Ti2Ge3Si [C2221], (130) surface, ending in Ti2Ge3Si over Ti2Ge3Si; DFT (r2SCAN); surface energy 1.43 J/m2
monoclinic WSr3O6 [C2/m], (111)-oriented surface, top layer O, then O and O; DFT (r2SCAN); surface energy 0.84 J/m2